Relaxed structures from a DFT study of the gas-phase ligand exchange IrH3F3 + SiH4 → IrH4F2 + SiH3F

They can include metastable forms and fragments. Learned potentials proposed many of the starting structures.

An intermediate (3 F, 7 H, 1 Ir and 1 Si atoms, quartet), relaxed in ωB97X-D3(BJ):
12
pbc="F F F"
Ir 0.767 -0.974 0.58
F 0.703 0.759 -1.058
F 1.072 0.529 1.746
F -1.062 -1.014 -0.12
H 2.317 -1.239 0.588
H 0.779 -2.176 1.552
H 1.133 -2.112 -0.451
Si -0.721 1.511 -1.407
H -1.794 -0.484 3.107
H -1.43 1.749 -0.138
H -1.462 0.667 -2.361
H -0.302 2.784 -2.037
